Simulation summary

Ga6N5P (P3m1), +3% biaxial strain in the (0001) plane by DFT (PBEsol) → unit cell dimension a 3.371 Å, unit cell dimension c 16.05 Å, theoretical density 5.457 g/cm^3, mean nearest-neighbour (NN) spacing 1.986 Å, shortest Ga–neighbor distance in the first coordination shell 1.948 Å, longest Ga–X distance (X = first-shell neighbor) 2.028 Å
GaScO3 (C2/m) by DFT (PBEsol) → shortest O–neighbor distance in the first coordination shell 1.837 Å, longest O–X distance (X = first-shell neighbor) 2.086 Å